β-Si3N4 [P63/m], Nb on Si's site, charge -1, spin 1, about Cs symmetry, nucleus: Si with 4 N at 1.66 to 1.76 Å, 3.03 Å from the atom with the most spin, mean of 2 alike by DD-PBE0 on HSE06 geometries -> Voronoi spin population of the atom 0.019 electrons
monoclinic HfO2 [P21/c], C on O's site next to Nb on Hf's site, charge -2, spin 1/2, on the O site with 4 Hf at a mean 2.20 Å, about C1 symmetry, nucleus: Hf with 7 O at 2.05 to 2.27 Å, 3.43 Å from the atom with the most spin by HSE06 -> Voronoi spin population of the atom 0.004 electrons, d-orbital spin population in the atom's PAW sphere 0.003 electrons
monoclinic zirconium dioxide [P21/c], Ta_Zr–O_i complex, charge 0, spin 1/2, about C1 symmetry, nucleus: Ta with 7 O at 1.94 to 2.31 Å, part of the defect, 3.73 Å from the atom with the most spin by r2SCAN on HSE06 geometries (remark: this charge is never the stable one) -> Voronoi spin population of the atom -0.001 electrons
3C-SiC [F-43m], Cu on Si's site, 3C polytype, charge -1, spin 1, about C3v symmetry, nucleus: Si with 4 C at 1.86 to 1.90 Å, 3.06 Å from the atom with the most spin, mean of 6 alike by HSE06 -> Voronoi spin population of the atom 0.013 electrons, atomic s spin population ρ_s (PAW sphere) -0.001 electrons, p contribution to the site's PAW-sphere spin magnetisation -0.002 electrons, d-orbital spin population in the atom's PAW sphere 0.008 electrons
ZB indium phosphide, Sn_In–V_P complex, charge +1, spin 1/2, about Cs symmetry, nucleus: P with 3 In at 2.56 to 2.57 Å and 1 Sn at 2.61 Å, 4.91 Å from the atom with the most spin, mean of 2 alike by HSE06 (remark: this charge is never the stable one) -> Voronoi spin population of the atom 0.051 electrons, atomic s spin population ρ_s (PAW sphere) 0.006 electrons, p contribution to the site's PAW-sphere spin magnetisation 0.024 electrons
α-Al2O3 [R-3c], Y on Al's site next to Zn on Al's site, charge +2, spin 3/2, about C1 symmetry, nucleus: O with 2 Al at 1.89 to 1.90 Å, 1 Zn at 2.05 Å and 1 Y at 2.12 Å, 2.61 Å from the atom with the most spin by r2SCAN on HSE06 geometries (remark: the ground state is unsure) -> Voronoi spin population of the atom 0.234 electrons
tetragonal rutile tin dioxide, point defect Co_Sn, charge 0, spin 1/2, about D2h symmetry, nucleus: Sn with 6 O at 2.04 to 2.11 Å, 3.66 Å from the atom with the most spin, mean of 4 alike by PBEsol on HSE06 geometries -> Voronoi spin population of the atom 0.000 electrons
ZB gallium arsenide, Be_Ga–V_As complex, charge +1, spin 1/2, about Cs symmetry, nucleus: Ga with 3 As at 2.45 to 2.46 Å, with the most spin by r2SCAN on HSE06 geometries (remark: this charge is never the stable one) -> Voronoi spin population of the atom 0.399 electrons
wurtzite gallium nitride [P63mc], B_Ga–Fe_Ga complex, charge +1, spin 3, about C1 symmetry, nucleus: Fe with 4 N at 1.94 to 2.06 Å, part of the defect and with the most spin by DD-PBE0 on HSE06 geometries (remark: a state with opposed spins is lower; not HSE06's ground state) -> Voronoi spin population of the atom 4.080 electrons
hexagonal lanthana, point defect Ge_La, charge -2, spin 1/2, about C1 symmetry, nucleus: La with 7 O at 2.34 to 2.81 Å, 3.89 Å from the atom with the most spin by DD-PBE0 on HSE06 geometries (remark: this charge is never the stable one) -> Voronoi spin population of the atom 0.005 electrons
wurtzite aluminum nitride [P63mc], Ti_Al–Y_Al complex, charge -1, spin 1, about Cs symmetry, nucleus: Y with 5 N at 2.12 to 2.80 Å, part of the defect, 3.11 Å from the atom with the most spin by HSE06 -> Voronoi spin population of the atom 0.056 electrons, p contribution to the site's PAW-sphere spin magnetisation 0.006 electrons, d-orbital spin population in the atom's PAW sphere 0.048 electrons, f-orbital spin population in the atom's PAW sphere 0.005 electrons
zinc-blende SiGe [F-43m], Cd on Si's site, an ordered alloy, charge 0, spin 1, about C3v symmetry, nucleus: Ge with 4 Si at 2.40 to 2.41 Å, 3.81 Å from the atom with the most spin, mean of 6 alike by PBEsol on HSE06 geometries (remark: the ground state is unsure; probably depends on the cell's size) -> Voronoi spin population of the atom 0.028 electrons
diamond-cubic germanium [Fd-3m], In_Ge–S_Ge complex, at the measured lattice, charge 0, spin 1/2, about C3v symmetry, nucleus: Ge with 4 Ge at 2.45 to 2.46 Å, 3.92 Å from the atom with the most spin, mean of 6 alike by DD-PBE0 on HSE06 geometries (remark: the cell is far too small for this state; sensitive to the k-mesh) -> Voronoi spin population of the atom 0.015 electrons
diamond cubic silicon [Fd-3m], Pt_Si–Se_Si complex, charge +1, spin 1/2, about C1 symmetry, nucleus: Si with 3 Si at 2.33 to 2.37 Å and 1 Pt at 2.34 Å, 2.34 Å from the atom with the most spin by HSE06 (remark: sensitive to the k-mesh) -> Voronoi spin population of the atom 0.194 electrons, atomic s spin population ρ_s (PAW sphere) 0.012 electrons, p contribution to the site's PAW-sphere spin magnetisation 0.068 electrons, d-orbital spin population in the atom's PAW sphere 0.001 electrons
zircon (ZrSiO4), point defect Al_Si, charge +1, spin 1, about C2 symmetry, nucleus: Zr with 8 O at 2.06 to 2.30 Å, 2.22 Å from the atom with the most spin, mean of 2 alike by PBEsol on HSE06 geometries (remark: a lower, rearranged state exists; not a gapped ground state in this method) -> Voronoi spin population of the atom -0.008 electrons
hafnon (hafnium silicate), P_Si–Ti_Hf complex, charge 0, spin 1/2, about C2v symmetry, nucleus: Si with 4 O at 1.63 Å, 3.5 Å from the atom with the most spin, mean of 2 alike by DD-PBE0 on HSE06 geometries -> Voronoi spin population of the atom 0.001 electrons
rutile TiO2 [P42/mnm], Os on Ti's site, charge +2, spin 1, about C2h symmetry, nucleus: Ti with 6 O at 1.90 to 2.10 Å, 3.65 Å from the atom with the most spin, mean of 2 alike by r2SCAN on HSE06 geometries -> Voronoi spin population of the atom 0.013 electrons
rutile germania, As_Ge–Si_Ge complex, charge 0, spin 1/2, about C2v symmetry, nucleus: Ge with 6 O at 1.87 to 1.92 Å, 2.93 Å from the atom with the most spin by r2SCAN on HSE06 geometries (remark: this charge is never the stable one) -> Voronoi spin population of the atom 0.008 electrons
carbon [Fd-3m], Mg_C–Si_C complex, charge +1, spin 1/2, about Cs symmetry, nucleus: Si with 3 C at 1.82 Å and 1 Mg at 2.23 Å, part of the defect, 2.38 Å from the atom with the most spin by DD-PBE0 on HSE06 geometries (remark: probably depends on the cell's size) -> Voronoi spin population of the atom 0.001 electrons